Q: What does r2SCAN+U give for AgMn(PO4)2 [C2/m]?
A: The P-site Vzz is -2.09 ×10²¹ V/m² and the quadrupole asymmetry parameter for phosphorus is 0.05.

Q: What does r2SCAN meta-GGA give for hexagonal Th-Co-Ga compound ThCoGa [P-62m]?
A: The Th-site Vzz is 35.8 ×10²¹ V/m², the quadrupole asymmetry parameter for thorium is 0.18, the abs(CQ) for Th is 2691 MHz, the highest Th NQR frequency is 802 MHz, the Ga-site Vzz is -5.68 ×10²¹ V/m² and the quadrupole asymmetry parameter for gallium is 0.25.

Q: What does r2SCAN+rVV10 give for Ca2InAlSe5 [Cmc21]?
A: The In-site Vzz is 2.60 ×10²¹ V/m², the quadrupole asymmetry parameter for indium is 0.02, the abs(CQ) for In is 48.6 MHz, the highest In NQR frequency is 8.10 MHz, the Al-site Vzz is -1.25 ×10²¹ V/m² and the quadrupole asymmetry parameter for aluminum is 0.63.

Q: What does r2SCAN+rVV10 give for triclinic C14H12N2O4SZn [P-1]?
A: The Zn-site Vzz is 3.98 ×10²¹ V/m², the quadrupole asymmetry parameter for zinc is 0.85, the abs(CQ) for Zn is 11.7 MHz, the highest Zn NQR frequency is 3.18 MHz, the S-site Vzz is -3.75 ×10²¹ V/m² and the quadrupole asymmetry parameter for sulfur is 0.90.

Task: estimate the r2SCAN+rVV10 result for monoclinic C8H16O5Sn [C2/c].
Answer: Sn-site Vzz -56.8 ×10²¹ V/m² and quadrupole asymmetry parameter for tin 0.12

Task: estimate the r2SCAN+rVV10 result for Rb2UO2I4 [C2/m].
Answer: O-site Vzz -0.32 ×10²¹ V/m², quadrupole asymmetry parameter for oxygen 0.34, abs(CQ) for O 0.196 MHz, highest O NQR frequency 0.058 MHz, I-site Vzz -15.9 ×10²¹ V/m² and quadrupole asymmetry parameter for iodine 0.97

Task: estimate the r2SCAN+rVV10 result for monoclinic Os2OCl8 [C2/m].
Answer: O-site Vzz 6.55 ×10²¹ V/m², quadrupole asymmetry parameter for oxygen 0.78, abs(CQ) for O 4.05 MHz and highest O NQR frequency 1.11 MHz

Q: What does r2SCAN meta-GGA give for orthorhombic Ti-Zn-Ga compound Ti6Zn5Ga [Cmmm]?
A: The Ga-site Vzz is 0.23 ×10²¹ V/m², the quadrupole asymmetry parameter for gallium is 0.40, the abs(CQ) for Ga is 0.957 MHz and the highest Ga NQR frequency is 0.491 MHz.